Calculated properties

the SnS-type SnSe monolayer (biaxial strain ε = -4%, zero polar displacement, lattice fixed to that of the polar phase) was studied in LDA (remark: not checked against measurements; it has no polar well), where its ΔE vs. the polar structure equals 0.00 meV per 4-atom cell.
Within r²SCAN+rVV10, the SnS-type GeS monolayer (biaxial strain ε = +2%, zero polar displacement, lattice fixed to that of the polar phase) (remark: not checked against measurements) is found to have a ΔE vs. the polar structure of 956.33 meV per 4-atom cell.
Within LDA, the SnS-type GeSe monolayer (in a form with no polar shift, on its own relaxed lattice) (remark: not checked against measurements) is found to have a ΔE vs. the polar structure of 17.48 meV per 4-atom cell.
monolayer SnS in the SnS-type structure (biaxial strain ε = -4%, zero polar displacement, lattice fixed to that of the polar phase) was studied in PBEsol (remark: not checked against measurements; it has no polar well), where its ΔE vs. the polar structure equals 0.00 meV per 4-atom cell.